DFT results

## tetragonal Ti₂Pt₂Cu₂ZnAl (P-4m2)
r²SCAN results
platinum electric field gradient (Vzz): -4.98 ×10²¹ V/m²
Pt-site field-gradient asymmetry parameter: 0.89

## Mg3IrCu2 (P-3m1)
r²SCAN results
iridium electric field gradient (Vzz): -2.87 ×10²¹ V/m²
Ir-site field-gradient asymmetry parameter: 0.00
abs(CQ) for Ir: 56.7 MHz
highest zero-field quadrupole resonance frequency of the Ir nuclei: 28.3 MHz

## tetragonal BaRhIrB₂ (I-4m2)
r²SCAN results
iridium electric field gradient (Vzz): 32.7 ×10²¹ V/m²
Ir-site field-gradient asymmetry parameter: 0.00
abs(CQ) for Ir: 644 MHz
highest zero-field quadrupole resonance frequency of the Ir nuclei: 322 MHz

## SrRhPtGa2 (I-4m2)
r²SCAN results
rhodium electric field gradient (Vzz): 1.03 ×10²¹ V/m²

## Ac2HgPuO8 (P2/m)
r²SCAN results
mercury electric field gradient (Vzz): -72.1 ×10²¹ V/m²
Hg-site field-gradient asymmetry parameter: 0.13
abs(CQ) for Hg: 674 MHz
highest zero-field quadrupole resonance frequency of the Hg nuclei: 338 MHz

## cubic Mn₃IrGe (P2₁3)
r²SCAN results
iridium electric field gradient (Vzz): 6.81 ×10²¹ V/m²
Ir-site field-gradient asymmetry parameter: 0.93

## Ti5NbPt6 (Cmmm)
r²SCAN results
niobium electric field gradient (Vzz): 1.56 ×10²¹ V/m²

## VWRhIr (I-4m2)
r²SCAN results
iridium electric field gradient (Vzz): 1.16 ×10²¹ V/m²
Ir-site field-gradient asymmetry parameter: 0.00
abs(CQ) for Ir: 22.9 MHz
highest zero-field quadrupole resonance frequency of the Ir nuclei: 11.5 MHz

## orthorhombic AuSn (Pnma)
r²SCAN results
gold electric field gradient (Vzz): 9.51 ×10²¹ V/m²
Au-site field-gradient asymmetry parameter: 0.37
abs(CQ) for Au: 126 MHz
highest zero-field quadrupole resonance frequency of the Au nuclei: 64.3 MHz

## tetragonal YPtAu₂ (I-4m2)
r²SCAN results
platinum electric field gradient (Vzz): -0.48 ×10²¹ V/m²
Pt-site field-gradient asymmetry parameter: 0.00

## monoclinic Ag₄Au₂Sn (C2/m)
r²SCAN results
gold electric field gradient (Vzz): -10.5 ×10²¹ V/m²
Au-site field-gradient asymmetry parameter: 0.36
abs(CQ) for Au: 139 MHz
highest zero-field quadrupole resonance frequency of the Au nuclei: 71.1 MHz

## orthorhombic NbMnCoIr (Pmmm)
r²SCAN results
iridium electric field gradient (Vzz): 13.9 ×10²¹ V/m²
Ir-site field-gradient asymmetry parameter: 0.61
abs(CQ) for Ir: 275 MHz
highest zero-field quadrupole resonance frequency of the Ir nuclei: 146 MHz

## orthorhombic YSc₂Pt₂In₃ (Amm2)
r²SCAN results
platinum electric field gradient (Vzz): 26.5 ×10²¹ V/m²
Pt-site field-gradient asymmetry parameter: 0.12

## rhombohedral La₂N (R-3m)
r²SCAN+rVV10 results
lanthanum electric field gradient (Vzz): -5.90 ×10²¹ V/m²
La-site field-gradient asymmetry parameter: 0.00
abs(CQ) for La: 29.4 MHz
highest zero-field quadrupole resonance frequency of the La nuclei: 6.29 MHz
nitrogen electric field gradient (Vzz): 0.03 ×10²¹ V/m²

## monoclinic Sr₈MgZn₂ (C2/m)
r²SCAN results
magnesium electric field gradient (Vzz): -0.75 ×10²¹ V/m²
Mg-site field-gradient asymmetry parameter: 0.64
abs(CQ) for Mg: 3.62 MHz
highest zero-field quadrupole resonance frequency of the Mg nuclei: 1.02 MHz
zinc electric field gradient (Vzz): 2.61 ×10²¹ V/m²
Zn-site field-gradient asymmetry parameter: 0.08

## triclinic Ta₅Nb₄Au₂ (P-1)
r²SCAN results
gold electric field gradient (Vzz): 7.98 ×10²¹ V/m²
Au-site field-gradient asymmetry parameter: 0.37
abs(CQ) for Au: 105 MHz
highest zero-field quadrupole resonance frequency of the Au nuclei: 53.9 MHz

## orthorhombic TaNbIrPt (Pmmm)
r²SCAN results
iridium electric field gradient (Vzz): -7.22 ×10²¹ V/m²
Ir-site field-gradient asymmetry parameter: 0.01
abs(CQ) for Ir: 142 MHz
highest zero-field quadrupole resonance frequency of the Ir nuclei: 71.2 MHz

## C15 CaIr2 (Fd-3m)
r²SCAN results
iridium electric field gradient (Vzz): -17.7 ×10²¹ V/m²
Ir-site field-gradient asymmetry parameter: 0.00
abs(CQ) for Ir: 350 MHz
highest zero-field quadrupole resonance frequency of the Ir nuclei: 175 MHz

## orthorhombic PtTe₂ (Pnma)
r²SCAN+rVV10 results
platinum electric field gradient (Vzz): -5.50 ×10²¹ V/m²
Pt-site field-gradient asymmetry parameter: 0.43

## tetragonal Ca₂RhAu₃Ga₄ (P-4m2)
r²SCAN results
rhodium electric field gradient (Vzz): -0.91 ×10²¹ V/m²
Rh-site field-gradient asymmetry parameter: 0.00

## LaAu3Si (I4mm)
r²SCAN results
silicon electric field gradient (Vzz): 0.52 ×10²¹ V/m²

## orthorhombic Co₃Pt (Cmmm)
r²SCAN results
platinum electric field gradient (Vzz): 6.95 ×10²¹ V/m²
Pt-site field-gradient asymmetry parameter: 0.83

## monoclinic TiPtCu₂ (P2₁/m)
r²SCAN results
platinum electric field gradient (Vzz): 11.7 ×10²¹ V/m²
Pt-site field-gradient asymmetry parameter: 0.24

## monoclinic RbHgBeF₆ (C2)
r²SCAN results
mercury electric field gradient (Vzz): -9.32 ×10²¹ V/m²
Hg-site field-gradient asymmetry parameter: 0.47